C3AsN3F8 (C2/c), (20-3) surface
functional: r²SCAN+rVV10
remark: perhaps lowered by a distortion
E_surf: 0.14 J m-2